Calculations on the transition state of the gas-phase ligand exchange TiF4 + TiCl4 → TiClF3 + TiCl3F (singlet path, step 1 of 2) with ωB97X-D3(BJ) yield an imaginary frequency magnitude of 25 1/cm and a sum of Hirshfeld atomic charges Σq over the fragment from reactant 1 of -0.08 e. Calculations on the TS3 structure on the Ga–Sb cleavage pathway of Ga(OH)₂(H₂O)-SbH₂ (a molecular model of GaSb) reacting with H₃PO₄ in water (3 further explicit waters, etchant at 1 mol/L, a path on which the metal first binds the new group; at this point: Ga-Sb breaks) with B3LYP-D4/C-PCM (remark: the vibrations don't confirm a saddle) yield an imaginary frequency magnitude of 14 1/cm. With ωB97X-D3(BJ), we obtain for the transition state of the gas-phase protolysis Ru(CH3)Cp(CO)2 + HI → Ru(CH3)I(CO)2 + CpH (singlet path) an imaginary frequency magnitude of 406 1/cm and a sum of Hirshfeld atomic charges Σq over the fragment from reactant 1 of 0.51 e. With ωB97X-D3(BJ), we obtain for the transition state of the gas-phase ligand exchange Mo(N(CH3)2)4 + AlH3 → MoH(N(CH3)2)3 + AlH2(N(CH3)2) (singlet path, step 1 of 2) an imaginary frequency magnitude of 102 1/cm and a sum of Hirshfeld atomic charges Σq over the fragment from reactant 1 of 0.10 e. Calculations on the activated complex in the gas-phase protolytic reaction between VOCl₃ and HI that yields VOCl₂I and HCl (singlet path) with ωB97X-D3(BJ) yield an imaginary frequency magnitude of 668 1/cm and a sum of Hirshfeld atomic charges Σq over the fragment from reactant 1 of -0.14 e. Calculations on the transition state of the gas-phase ligand exchange SiF3CH2CH3 + Zn(C2H5)2 → SiF2(CH2CH3)2 + Zn(C2H5)F (singlet path) with ωB97X-D3(BJ) yield an imaginary frequency magnitude of 155 1/cm and a sum of Hirshfeld atomic charges Σq over the fragment from reactant 1 of -0.18 e. Calculations on the transition state of the gas-phase oxidative addition TaHCp2 + GeH4 → TaH2(GeH3)Cp2 (triplet path, step 1 of 2) with ωB97X-D3(BJ) yield an imaginary frequency magnitude of 251 1/cm, a sum of Hirshfeld atomic charges Σq over the fragment from reactant 1 of -0.02 e and an excess of spin-up over spin-down electrons on the first reactant's atoms of 1.82. With B3LYP-D4/C-PCM, we obtain for the transition state in the aqueous cleavage of the Sn-O bond of Sn(OH)3-OSn(OH)3 (a cluster model of SnO2) by OH⁻ (3 further explicit waters, etchant at 1 mol/L, hydrolysis; at this point: Sn-O breaks) an imaginary frequency magnitude of 44 1/cm. With ωB97X-D3(BJ), we obtain for the transition state of the gas-phase oxidative addition Ru(acac)2(CO) + HI → RuH(acac)2I(CO) (singlet path, step 2 of 2; acac: acetylacetonate) an imaginary frequency magnitude of 258 1/cm, a r(C–H) for the extra bond linking the two reactants of 1.41 Å, an order of the additional carbon-hydrogen bond between the two reacting species from Mayer analysis of 0.33 and a sum of Hirshfeld atomic charges Σq over the fragment from reactant 1 of 0.25 e. With ωB97X-D3(BJ), we obtain for the activated complex in the gas-phase protolytic reaction between Pt(CH₃)(NH₂)(CO)₂ and NH₃ that yields Pt(NH₂)₂(CO)₂ and CH₄ (singlet path) an imaginary frequency magnitude of 1459 1/cm and a sum of Hirshfeld atomic charges Σq over the fragment from reactant 1 of -0.04 e. With B3LYP-D4/C-PCM, we obtain for the first transition state in the aqueous cleavage of the Ga-O bond of Ga(OH)2(H2O)-OZn(OH)(H2O)2 (a cluster model of an oxide of In, Ga, Zn or Sn, such as IGZO or ITO) by H2O2 (keeping its O-O bond) (3 further explicit waters, etchant at 1 mol/L, a path on which the metal first binds the new group; at this point: Ga-O forms and H transfer) an imaginary frequency magnitude of 220 1/cm. Calculations on the transition state of the gas-phase protolysis MoO2(acac)2 + HCl → MoO2(acac)Cl + Hacac (singlet path; Hacac: acetylacetone (enol), acac: acetylacetonate) with ωB97X-D3(BJ) yield an imaginary frequency magnitude of 42 1/cm and a sum of Hirshfeld atomic charges Σq over the fragment from reactant 1 of 0.06 e. With ωB97X-D3(BJ), we obtain for the activated complex in the gas-phase protolytic reaction between Ti(CH₃)Cl₃ and H₂O₂ that yields Ti(OOH)Cl₃ and CH₄ (singlet path) an imaginary frequency magnitude of 1094 1/cm, a r(Ti–H) for the extra bond linking the two reactants of 1.99 Å, an order of the additional titanium-hydrogen bond between the two reacting species from Mayer analysis of 0.14 and a sum of Hirshfeld atomic charges Σq over the fragment from reactant 1 of -0.13 e. Calculations on the MoCl₄ + GeH₄ → MoHCl₃ + GeH₃Cl ligand-exchange transition state in the gas phase (triplet path) with ωB97X-D3(BJ) yield an imaginary frequency magnitude of 227 1/cm, a r(Mo–Ge) for the extra bond linking the two reactants of 2.91 Å, an order of the additional molybdenum-germanium bond between the two reacting species from Mayer analysis of 0.32, a sum of Hirshfeld atomic charges Σq over the fragment from reactant 1 of -0.14 e and an excess of spin-up over spin-down electrons on the first reactant's atoms of 1.96. With ωB97X-D3(BJ), we obtain for the activated complex in the gas-phase protolytic reaction between Mo(CH₂CHCH₂)₄ and HI that yields Mo(CH₂CHCH₂)₃I and CH₃CHCH₂ (singlet path, step 2 of 2) an imaginary frequency magnitude of 68 1/cm, a length of the shorter additional bond between the reactants (H-I) of 2.63 Å, a bond order (Mayer) of the shorter extra hydrogen–iodine bond joining the two reactants of 0.14, a r(H-I) for the longer additional inter-reactant bond of 2.69 Å, a H-I Mayer bond index for the longer of the additional bonds between the reactant fragments of 0.13 and a sum of Hirshfeld atomic charges Σq over the fragment from reactant 1 of 0.58 e. With ωB97X-D3(BJ), we obtain for the activated complex in the gas-phase protolytic reaction between RuHF₄ and H₂ that yields RuH₂F₃ and HF (quartet path, step 1 of 2) an imaginary frequency magnitude of 3056 1/cm, a sum of Hirshfeld atomic charges Σq over the fragment from reactant 1 of -0.20 e and an excess of spin-up over spin-down electrons on the first reactant's atoms of 2.44.